Q: What does Boltzmann equation in r2SCAN+rVV10 give for cubic Sr₄GeP₄ in P4̄3n?
A: The wave-like tunneling fraction of the lattice thermal conductivity at 300 K from the Boltzmann transport equation with r2SCAN is 12.86 %, the anisotropy factor κ_lat(max)/κ_lat(min) at T = 300 K from the BTE with the r2SCAN meta-GGA is 1.00, the lowest principal lattice thermal conductivity at 300 K from the phonon Boltzmann equation with r2SCAN force constants is 3.41 W m-1 K-1, the average frequency-normalised phonon linewidth at 300 K (Boltzmann transport, r2SCAN) is 1.94 % and the average lattice thermal conductivity at 300 K (r2SCAN+rVV10) is 3.41 W m-1 K-1.